HSE06 predicts that MgCaPH [R-3m, No. 166] has a lowest optical phonon at the zone centre (negative if imaginary) of 124.8 cm⁻¹.
rVV10 predicts that monoclinic gallium(II) telluride (+3% uniaxial strain along [010]) has an energy relative to the unstrained cell of 4.344 meV/atom and a uniaxial stress, positive in tension of 1.444 GPa.